La(CN)3 [No. 176] | DFT (r2SCAN) | heat of formation: -0.25 eV per atom
PbMnO(BO3) [No. 62] | r2SCAN+U+rVV10 | heat of formation: -2.11 eV per atom
Mn3O4 [Pbam] | DFT (r2SCAN) | heat of formation: -2.00 eV per atom [measured: Mn3O4 (spinel): formation enthalpy -1388 kJ/mol, or -2.055 eV/atom]
Rb2BaOsO6 [No. 148] | hybrid DFT (HSE06) | heat of formation: -1.54 eV per atom
Sc5Fe2Sb [No. 140] | DFT-PBE | heat of formation: -0.36 eV per atom
EuMgAu [Pnma] | DFT-PBE | heat of formation: -0.67 eV per atom
Cu7O8 [No. 166] | DFT (r2SCAN) | heat of formation: -0.66 eV per atom
TaRuP [No. 62] | DFT-PBE | heat of formation: -0.79 eV per atom
NaGeBr3 [No. 9] | r2SCAN+rVV10 | heat of formation: -1.04 eV per atom
nickel beryllide (NiBe) [No. 221], spin-restricted | DFT (r2SCAN) | heat of formation: -0.46 eV per atom
MnB2O4 [No. 5] | r2SCAN+U | heat of formation: -2.47 eV per atom
Mn7S2Cl10 [No. 10] | r2SCAN+U+rVV10 | heat of formation: -1.50 eV per atom
SrCu2ZnO4 [No. 123] | DFT (r2SCAN) | heat of formation: -1.46 eV per atom
tetragonal TmAgTe2 | HSEsol | heat of formation: -1.08 eV per atom
Cs2AuAs [Cmcm] | DFT-PBE | heat of formation: -0.50 eV per atom
HfCrGe [No. 129], spin-restricted | DFT (r2SCAN) | heat of formation: -0.35 eV per atom